1. InAlP₂ (P-4m2) containing 1.4×10²¹ Cd atoms/cm³ in place of 12.5% of the In atoms, non-SOC calculation, ordered alloy host at its undoped r2SCAN lattice constants, periodic neutral impurity array: TASK on r2SCAN geometries (remark: the same calculation in HSE06 missed its lab check) conductivity effective mass of the undoped host with an equal hole concentration in jellium 0.684 m_0, unscreened ħω_p (undoped host, same hole concentration in jellium) 1.66 eV
2. AlP (F-43m) with Zn replacing 3.12% of the Al atoms (7.6×10²⁰ cm⁻³), neutral dopants arranged periodically, fixed undoped r2SCAN cell, without spin-orbit interaction: HSE06 on r2SCAN geometries (remark: this method missed its lab check) optical effective mass of the undoped host at the same hole concentration in the rigid-band approximation 0.616 m_0, rigid-band unscreened plasma energy of the pristine host at equal hole density 1.30 eV
3. BAs (F-43m) with Be replacing 1.56% of the B atoms (5.7×10²⁰ cm⁻³), neutral dopants arranged periodically, fixed undoped r2SCAN cell, without spin-orbit interaction: TASK on r2SCAN geometries (remark: the same calculation in HSE06 missed its lab check) optical effective mass of the undoped host at the same hole concentration in the rigid-band approximation 0.292 m_0, rigid-band unscreened plasma energy of the pristine host at equal hole density 1.64 eV
4. cubic BN (F-43m) with Ge/(Ge+B) = 6.25% (5.3×10²¹ cm⁻³), neutral dopants arranged periodically, fixed undoped r2SCAN cell, without spin-orbit interaction: LAK on r2SCAN geometries (remark: the same calculation in HSE06 missed its lab check) electron effective mass from the plasma frequency (undoped host, rigid bands, same n) 0.487 m_0, unscreened plasma frequency ħω_p (rigid-band model of the undoped host, same electron density) 3.88 eV
5. InAlP2 (P-4m2) with Se on 6.25% of the P sites (1.4×10²¹ cm⁻³), ordered alloy, periodic array of neutral dopants, at the undoped r2SCAN lattice, no spin-orbit coupling: HSE06 on r2SCAN geometries (remark: this method missed its lab check; the sampled k-points may miss some valleys) Drude effective mass of the pure host with as many conduction electrons on a homogeneous positive background 0.430 m_0, Drude plasma frequency of the pristine host with the same electron concentration and a uniform compensating background 2.09 eV
6. P-doped Si₃Ge (P-4m2, 1.04% of Si sites substituted, 3.8×10²⁰ cm⁻³), ordered alloy, supercell with periodic neutral dopants, site neighbouring 4 Si, lattice constants from r2SCAN for the undoped host, -42m site, no spin-orbit: r2SCAN meta-GGA (remark: the same calculation in HSE06 missed its lab check; another form is close in energy, and other methods may prefer it; the sampled k-points may miss some valleys) Drude effective mass of the pure host with as many conduction electrons on a homogeneous positive background 0.432 m_0, Drude plasma frequency of the pristine host with the same electron concentration and a uniform compensating background 1.10 eV
7. AlAs (F-43m) with Mg on 3.12% of the Al sites (6.8×10²⁰ cm⁻³), periodic array of neutral dopants, at the undoped r2SCAN lattice, no spin-orbit coupling: LAK on r2SCAN geometries (remark: the same calculation in HSE06 missed its lab check) optical effective mass of the undoped host at the same hole concentration in the rigid-band approximation 0.568 m_0, rigid-band unscreened plasma energy of the pristine host at equal hole density 1.29 eV
8. α-Ga₂O₃ (R-3c) with 1.56 at.% of the Ga sublattice occupied by Sn (6.5×10^20 cm^-3), neutral dopants arranged periodically, fixed undoped r2SCAN cell, without spin-orbit interaction: TASK on r2SCAN geometries (remark: the same calculation in HSE06 missed its lab check) electron effective mass from the plasma frequency (undoped host, rigid bands, same n) 0.388 m_0, unscreened plasma frequency ħω_p (rigid-band model of the undoped host, same electron density) 1.52 eV
9. F_O-doped TiO₂ anatase (I41/amd) at 3.12% O-site occupancy (1.8×10^21 cm^-3), neutral dopants arranged periodically, fixed undoped r2SCAN cell, without spin-orbit interaction: TASK on r2SCAN geometries (remark: the same calculation in HSE06 missed its lab check) electron effective mass from the plasma frequency (undoped host, rigid bands, same n) 1.13 m_0, unscreened plasma frequency ħω_p (rigid-band model of the undoped host, same electron density) 1.50 eV
10. InAlP₂ (P-4m2) containing 1.4×10²¹ Mg atoms/cm³ in place of 12.5% of the In atoms, non-SOC calculation, ordered alloy host at its undoped r2SCAN lattice constants, periodic neutral impurity array: HSE06 on r2SCAN geometries (remark: this method missed its lab check) optical effective mass of the undoped host at the same hole concentration in the rigid-band approximation 0.667 m_0, rigid-band unscreened plasma energy of the pristine host at equal hole density 1.68 eV
11. 2H-WSe₂:P (P63/mmc, [P] = 6.7×10²⁰ cm⁻³, 2.08% of Se sites), layered crystal in bulk form, neutral dopant superlattice, r2SCAN+rVV10 cell parameters of the undoped host, SOC excluded: LAK on r2SCAN+rVV10 geometries (remark: the same calculation in HSE06 missed its lab check) optical effective mass of the undoped host at the same hole concentration in the rigid-band approximation 0.829 m_0, rigid-band unscreened plasma energy of the pristine host at equal hole density 1.06 eV
12. BP (F-43m) with Sn replacing 1.56% of the B atoms (6.7×10²⁰ cm⁻³), neutral dopants arranged periodically, fixed undoped r2SCAN cell, without spin-orbit interaction: HSE06 on r2SCAN geometries (remark: this method missed its lab check) electron effective mass from the plasma frequency (undoped host, rigid bands, same n) 0.371 m_0, unscreened plasma frequency ħω_p (rigid-band model of the undoped host, same electron density) 1.58 eV
13. BAs (F-43m) with C on 6.25% of the As sites (2.3×10²¹ cm⁻³), periodic array of neutral dopants, at the undoped r2SCAN lattice, no spin-orbit coupling: HSE06 on r2SCAN geometries (remark: this method missed its lab check) optical effective mass of the undoped host at the same hole concentration in the rigid-band approximation 0.380 m_0, rigid-band unscreened plasma energy of the pristine host at equal hole density 2.88 eV
14. AlAs (F-43m) with S on 6.25% of the As sites (1.4×10²¹ cm⁻³), periodic array of neutral dopants, at the undoped r2SCAN lattice, no spin-orbit coupling: r2SCAN meta-GGA (remark: the same calculation in HSE06 missed its lab check) electron effective mass from the plasma frequency (undoped host, rigid bands, same n) 0.440 m_0, unscreened plasma frequency ħω_p (rigid-band model of the undoped host, same electron density) 2.07 eV
15. HfS₂(P-3m1):Br_S 5.56%, 1.7×10²¹ cm⁻³, layered crystal in bulk form, neutral dopant superlattice, r2SCAN+rVV10 cell parameters of the undoped host, SOC excluded: r2SCAN on r2SCAN+rVV10 geometries (remark: the same calculation in HSE06 missed its lab check) electron effective mass from the plasma frequency (undoped host, rigid bands, same n) 0.721 m_0, unscreened plasma frequency ħω_p (rigid-band model of the undoped host, same electron density) 1.78 eV
16. cubic BN (F-43m) with O/(O+N) = 1.56% (1.3×10²¹ cm⁻³), neutral dopants arranged periodically, fixed undoped r2SCAN cell, without spin-orbit interaction: r2SCAN meta-GGA (remark: the same calculation in HSE06 missed its lab check) electron effective mass from the plasma frequency (undoped host, rigid bands, same n) 0.417 m_0, unscreened plasma frequency ħω_p (rigid-band model of the undoped host, same electron density) 2.10 eV